Q: What does G₀W₀@r2SCAN give for bismuth(III) chloride [P63/m]?
A: The calculated difference between the direct and fundamental G0W0 band gaps without excitonic effects is 0.30 eV.

Q: What does G₀W₀@r2SCAN give for Cs2Se3 [Cmc21]?
A: The calculated difference between the direct and fundamental G0W0 band gaps without excitonic effects is 0.06 eV.

Task: estimate the G₀W₀@r2SCAN result for Na2PdP2O7 [Imm2].
Answer: calculated difference between the direct and fundamental G0W0 band gaps without excitonic effects 0.20 eV

Q: What does G₀W₀@r2SCAN give for Sb2O2(SO4) [C2]?
A: The calculated difference between the direct and fundamental G0W0 band gaps without excitonic effects is 0.40 eV.

Task: estimate the G₀W₀@r2SCAN result for NaAlSeS [Pna21].
Answer: calculated difference between the direct and fundamental G0W0 band gaps without excitonic effects 0.18 eV

Task: estimate the G₀W₀@r2SCAN result for Ba2Ag2Te3 [R-3m].
Answer: calculated difference between the direct and fundamental G0W0 band gaps without excitonic effects 0.02 eV

Task: estimate the G₀W₀@r2SCAN result for LiBaH3 [Pm-3m].
Answer: calculated difference between the direct and fundamental G0W0 band gaps without excitonic effects 0.38 eV

Task: estimate the G₀W₀@r2SCAN result for strontium thiocyanate [C2/m].
Answer: calculated difference between the direct and fundamental G0W0 band gaps without excitonic effects 0.10 eV

Q: What does G₀W₀@r2SCAN give for Ba2NiH6 [C2/m]?
A: The calculated difference between the direct and fundamental G0W0 band gaps without excitonic effects is 0.07 eV.

Task: estimate the G₀W₀@r2SCAN result for magnesium carbodiimide [R-3m].
Answer: calculated difference between the direct and fundamental G0W0 band gaps without excitonic effects 0.51 eV

Q: What does G₀W₀@r2SCAN give for Cs2LiVO4 [Cmc21]?
A: The calculated difference between the direct and fundamental G0W0 band gaps without excitonic effects is 0.08 eV.

Q: What does G₀W₀@r2SCAN give for orthorhombic strontium tin oxide [Pnma]?
A: The calculated difference between the direct and fundamental G0W0 band gaps without excitonic effects is 0.06 eV.

Q: What does G₀W₀@r2SCAN give for As8O11 [P1]?
A: The calculated difference between the direct and fundamental G0W0 band gaps without excitonic effects is 0.20 eV.

Q: What does G₀W₀@r2SCAN give for Tl3(BH4)Br2 [P3m1]?
A: The calculated difference between the direct and fundamental G0W0 band gaps without excitonic effects is 0.04 eV.

Q: What does G₀W₀@r2SCAN give for (NH4)3Si4H8Cl3 [P2]?
A: The calculated difference between the direct and fundamental G0W0 band gaps without excitonic effects is 0.00 eV.

Q: What does G₀W₀@r2SCAN give for RbSeO2F [P21/m]?
A: The calculated difference between the direct and fundamental G0W0 band gaps without excitonic effects is 0.01 eV.

Task: estimate the G₀W₀@r2SCAN result for Na2(NO3)Cl [Pnma].
Answer: calculated difference between the direct and fundamental G0W0 band gaps without excitonic effects 0.00 eV

Q: What does G₀W₀@r2SCAN give for TlBa2NbO6 [I4/m]?
A: The calculated difference between the direct and fundamental G0W0 band gaps without excitonic effects is 0.13 eV.

Q: What does G₀W₀@r2SCAN give for Na2TaSbO6 [P21/m]?
A: The calculated difference between the direct and fundamental G0W0 band gaps without excitonic effects is 0.04 eV.

Task: estimate the G₀W₀@r2SCAN result for K3Au3P2 [R-3m].
Answer: calculated difference between the direct and fundamental G0W0 band gaps without excitonic effects 0.03 eV

Q: What does G₀W₀@r2SCAN give for Li2Mg5Ge2Te8 [P-3m1]?
A: The calculated difference between the direct and fundamental G0W0 band gaps without excitonic effects is 0.21 eV.

Task: estimate the G₀W₀@r2SCAN result for Na2PdP2S6 [C2/m].
Answer: calculated difference between the direct and fundamental G0W0 band gaps without excitonic effects 0.30 eV

Q: What does G₀W₀@r2SCAN give for dirubidium tungstate [Fddd]?
A: The calculated difference between the direct and fundamental G0W0 band gaps without excitonic effects is 0.07 eV.

Task: estimate the G₀W₀@r2SCAN result for CsNbO2F2 [P31m].
Answer: calculated difference between the direct and fundamental G0W0 band gaps without excitonic effects 0.66 eV